Computed values

Calculations on Al at the Σ3 (112)[1-10] CTB in BCC W (substituting for W, 8.13 solute atoms per nm²) with DFT (r2SCAN) yield a min. Al-W interatomic distance, d_min of 2.67 angstrom, a nearest-neighbour Al–Al spacing (minimum) of 2.74 angstrom, an Al solute Bader net charge of 1.47 e and a segregation-induced normal expansion of the grain boundary, relative to the undecorated boundary of -0.10 angstrom.